Computed values

pristine TiN (100) facet, surface Ti atom (bonded to 5 N, and to C of the adsorbate; 0.1 Å above the adsorbate-free surface's top heavy atom; one of 2 alike) beside the adsorbed product of the step ZnEt* → Zn* + Et* (earlier: ZnEt2 dissociates at its bond to Et), coverage 0.86 × 10¹⁴ cm⁻²
functional: PBEsol ΔSCF on r2SCAN+rVV10 geometries
remark: its lab check passed, but had no case like this; the product may have lower forms
Ti 2p3/2 binding energy shift relative to the substrate peak: 0.24 eV

bare C54-TiSi2(001), surface Ti atom (bonded to 8 Si, and to I of the adsorbate; level with the adsorbate-free surface's top heavy atom; one of 2 alike) beside intact adsorbed TiI4, coverage 0.64 per nm²
functional: r2SCAN ΔSCF on r2SCAN+rVV10 geometries
remark: its lab check passed, but had no case like this; the thin slab distorts; the surface is metastable, as it has a lower form; partly dissociated, with a bond stretched by over 18%
Ti 2p3/2 binding energy shift relative to the substrate peak: 0.64 eV
initial-state contribution to the Ti 2p3/2 core-level shift relative to the substrate peak: 1.02 eV
final-state relaxation term in BE(Ti 2p3/2) − BE(substrate Ti 2p3/2): -0.38 eV

hydroxylated anatase TiO2(001), with 4.7 terminal OH per nm², surface Ti atom (bonded to 6 O; 1.5 Å below the adsorbate-free surface's top heavy atom) beside intact adsorbed Si(nPr)Cl3, coverage 0.78 per nm²
functional: HSE06 ΔSCF on r2SCAN+rVV10 geometries
remark: its lab check passed, but had no case like this; the real surface's full reconstruction is left out; less sure, as electrons probably drifted into a level that the hole pulls down; less sure for a transition metal in a compound
Ti 2p3/2 binding energy shift relative to the substrate peak: -0.21 eV